At the mBEEF level, a neutral Se-on-S antisite (next to 3 Zr) in HfZr2S4Se2 [P-3m1] (36-atom cell, from the pure elements) (remark: doubtful: it includes the strain energy of another functional's geometry) shows an E_form of 0.53 eV.

At the rev-vdW-DF2 level, niobium vanadium molybdenum silicide (NbVMoSi) [Ama2, no. 40] shows an average DOS within approximately ±0.4 eV of the Fermi level of 0.775 states/eV per atom.